Calculations on a substitutional Ag impurity at the Zn site in zincite (zinc(II) oxide) (charge 0, spin 1/2, about C3v symmetry, nucleus: Zn with 4 O at 1.96 to 2.00 Å, 3.26 Å from the atom with the most spin, mean of 3 alike) with PBEsol on HSE06 geometries (remark: the isotropic part lacks core polarization) yield a ⁶⁷Zn Fermi contact parameter a of -4.96 MHz and an axial hyperfine parameter b(⁶⁷Zn) (where A∥ = a + 2b) of -0.93 MHz.
Calculations on a substitutional N impurity at the O site paired with a substitutional Si impurity at the Ga site in IGZO (P2/m) (Ga and Zn ordered in rows, charge +1, spin 1/2, on the O site with 2 Ga and 2 Zn at a mean 2.03 Å, about C1 symmetry, nucleus: Zn with 3 O at 1.97 to 2.00 Å and 1 N at 2.04 Å, 2.04 Å from the atom with the most spin) with r2SCAN on HSE06 geometries (remark: the isotropic part lacks core polarization) yield a ⁶⁷Zn Fermi contact parameter a of -22.0 MHz and an axial hyperfine parameter b(⁶⁷Zn) (where A∥ = a + 2b) of -1.43 MHz.